Calculated properties

Ge-Si hydrolysis aided by H2NCH2CH2NH2 (aqueous, SiGe modeled as the cluster Ge(SiH₃)(OH)₂-SiH₃) (3 extra explicit H2O, [etchant] = 1 M, associative pathway) was studied in ωB97M-V/C-PCM//B3LYP-D4 (remark: this method missed its lab check; the change with temperature is unreliable; ωB97M-V's barriers for Ge and SiGe are far above those from measured etch rates), where its common logarithm of the transition-state theory (TST) rate per bond per second in 1 molar etchant at 80 °C equals -2.3.
Ge-Ge scission by OH⁻(aq) (Ge model cluster: GeH(GeH₃)₂-GeH₃) (microsolvated by 3 additional H2O, c(etchant) = 1 mol/L, direct path without an adduct) was studied in r2SCAN-D4/SMD//B3LYP-D4 (remark: this method missed its lab check; the change with temperature is unreliable; ωB97M-V's barriers for Ge and SiGe are far above those from measured etch rates), where its common logarithm of the transition-state theory (TST) rate per bond per second in 1 molar etchant at 80 °C equals -3.4.
Within r2SCAN-D4/SMD//B3LYP-D4, the aqueous oxidation of the Ge-Ge bond of GeH2(GeH3)-GeH3 (a cluster model of germanium) by H2O2 with F⁻ (3 further explicit waters, etchant at 1 mol/L, its parts already together, one-step oxidation) (remark: this method missed its lab check; the change with temperature is unreliable; ωB97M-V's barriers for Ge and SiGe are far above those from measured etch rates) is found to have a log10 of the Eyring rate constant per bond (s⁻¹) at 80 °C and 1 M preassociated etchant of -4.5.
the aqueous cleavage of the Si-O bond of SiF-O at a corner of the cage Si4O6, whose other corners bear H (a cluster model of SiO2) by HF with H3O⁺ (3 more waters included explicitly, 1 mol dm⁻³ etchant with its components already associated, proceeds associatively) was studied in PBE0-D3(BJ)/SMD//B3LYP-D4 (remark: this method missed its lab check; the change with temperature is unreliable), where its log10 of the Eyring rate constant per bond (s⁻¹) at 80 °C and 1 M preassociated etchant equals 4.0.
the aqueous cleavage of the Si-O bond of Si(OSiH3)F2-OSiH3 (a cluster model of SiO2) by water (helped by NH4⁺) (3 extra explicit H2O, [etchant] = 1 M, associative pathway) was studied in ωB97M-V/C-PCM//B3LYP-D4 (remark: this method missed its lab check; the change with temperature is unreliable), where its common logarithm of the transition-state theory (TST) rate per bond per second in 1 molar etchant at 80 °C equals 2.0.
the aqueous-phase reaction of OH⁻ with Si(OH)₃-SiH₃ (Si cluster model) that breaks the Si-Si bond (4 extra explicit H2O, [etchant] = 1 M, associative pathway) was studied in PBE0-D3(BJ)/SMD//B3LYP-D4 (remark: this method missed its lab check; the change with temperature is unreliable), where its common logarithm of the transition-state theory (TST) rate per bond per second in 1 molar etchant at 80 °C equals 3.9.
Within ωB97M-V/C-PCM//B3LYP-D4, the cleavage of the Si–O bond by HF in water for the Si(OH)₃-OSiH₃ cluster model of SiO₂ (1 further explicit water, etchant at 1 mol/L, associative path) (remark: this method missed its lab check; the change with temperature is unreliable) is found to have a common logarithm of the transition-state theory (TST) rate per bond per second in 1 molar etchant at 80 °C of -0.5.
Within ωB97M-V/C-PCM//B3LYP-D4, the HF-induced splitting of the Si–N bond in a water-solvated silicon nitride cluster (Si(OH)₃-NHSi(OH)₃) (3 extra explicit H2O, [etchant] = 1 M, associative pathway) (remark: this method missed its lab check; the change with temperature is unreliable; ωB97M-V's Si-N barriers are far below those from measured etch rates) is found to have a common logarithm of the transition-state theory (TST) rate per bond per second in 1 molar etchant at 80 °C of 4.8.
Within ωB97M-V/C-PCM//B3LYP-D4, Si-Cl bond scission by HF in the halogen-etched Si model cluster Si(SiH₃)₃-Cl in water (3 extra explicit H2O, [etchant] = 1 M, associative pathway) (remark: this method missed its lab check; the change with temperature is unreliable; rough, as its top isn't a saddle; a lower path may exist) is found to have a common logarithm of the transition-state theory (TST) rate per bond per second in 1 molar etchant at 80 °C of 2.1.
the bond-cleaving attack of water, assisted by ethylenediamine (en), on the Si–N bond of the Si3N4 cluster model Si(NHSiH₃)₃-NH₂ in the aqueous phase (3 extra explicit H2O, [etchant] = 1 M, associative pathway) was studied in LC-ωPBE-D3(BJ)/SMD//B3LYP-D4 (remark: this method missed its lab check; the change with temperature is unreliable; ωB97M-V's Si-N barriers are far below those from measured etch rates), where its common logarithm of the transition-state theory (TST) rate per bond per second in 1 molar etchant at 80 °C equals 2.1.
the splitting of the Ti–N bond of Ti(OH)₃-NHTi(OH)₃ (a molecular model of the oxidised surface of titanium nitride) on reaction with H₂SO₄ in water (explicit solvation by 3 extra waters, 1 molar etchant in preassociated form, bond from metal to entering group formed first) was studied in LC-ωPBE-D3(BJ)/SMD//B3LYP-D4 (remark: this method missed its lab check; the change with temperature is unreliable; rough, as its top isn't a saddle; the metal has fewer neighbors than in many solids, so may react far more easily than its film; the metal may hold too few waters; ωB97M-V's barriers on metals are below measured ones; forms with a further bridge, which can be much lower, were left out), where its log10 of the Eyring rate constant per bond (s⁻¹) at 80 °C and 1 M preassociated etchant equals 6.6 and its log10 of the Eyring rate constant per bond (s⁻¹) at 160 °C and 1 M preassociated etchant equals 8.0.
the aqueous cleavage of the Si-O bond of Si(OSiH3)3-OH (a cluster model of SiO2) by HCl (3 further explicit waters, etchant at 1 mol/L, its parts already together, direct path with no adduct) was studied in PBE0-D3(BJ)/SMD//B3LYP-D4 (remark: this method missed its lab check; the change with temperature is unreliable), where its log10 of the Eyring rate constant per bond (s⁻¹) at 80 °C and 1 M preassociated etchant equals -1.4.
Within ωB97M-V/C-PCM//B3LYP-D4, Ge–O bond cleavage in GeCl₂(OH)-OGeH₃ (a cluster model of GeO₂) by H₂O₂ in aqueous solution with the reagent's O–O bond left intact (3 extra explicit H2O, [etchant] = 1 M, associative pathway) (remark: this method missed its lab check; the change with temperature is unreliable) is found to have a common logarithm of the transition-state theory (TST) rate per bond per second in 1 molar etchant at 80 °C of 3.6.
Within r2SCAN-D4/SMD//B3LYP-D4, the wet-chemical oxidation of the Ge-Ge bond in a GeF₃-GeH₃ cluster representing germanium by aqueous PAA (peracetic acid) (3 more waters included explicitly, 1 mol dm⁻³ etchant, oxidation proceeds stepwise) (remark: this method missed its lab check; the change with temperature is unreliable; B3LYP-D4 and ωB97M-V disagree, so the saddle may be misplaced; ωB97M-V's barriers for Ge and SiGe are far above those from measured etch rates) is found to have a common logarithm of the transition-state theory (TST) rate per bond per second in 1 molar etchant at 80 °C of 5.0.
Within ωB97M-V/C-PCM//B3LYP-D4, the wet-etch step in which aqueous F⁻ breaks the Si-H bond on silicon (modeled as the cluster SiH(SiH₃)₂-H) (4 extra explicit H2O, [etchant] = 1 M, associative pathway) (remark: this method missed its lab check; the change with temperature is unreliable) is found to have a common logarithm of the transition-state theory (TST) rate per bond per second in 1 molar etchant at 80 °C of -4.9.
the aqueous cleavage of the Si-Si bond of SiH(SiH3)2-SiH3 (a cluster model of silicon) by OH⁻ with N(CH3)4⁺ (3 further explicit waters, etchant at 1 mol/L, its parts already together, associative path) was studied in PBE0-D3(BJ)/SMD//B3LYP-D4 (remark: this method missed its lab check; the change with temperature is unreliable), where its log10 of the Eyring rate constant per bond (s⁻¹) at 80 °C and 1 M preassociated etchant equals 2.5.